compound & system & method & remark & core-level Co 2p3/2 binding-energy shift (relative to the substrate's own line) [eV] \\
\hline
bare (0001)-oriented cobalt surface & surface Co atom (bonded to 9 Co, and to Sn of the adsorbate; level with the adsorbate-free surface's top heavy atom; one of 2 alike) beside reacted SnCl4 (split into Sn (on Co) and 4 × Cl (on Co)), coverage 1.19 per nm² & PBEsol ΔSCF on r2SCAN+rVV10 geometries & its lab check passed, but had no case like this; other products may be lower; about the mean of a spin-split line & -0.15 \\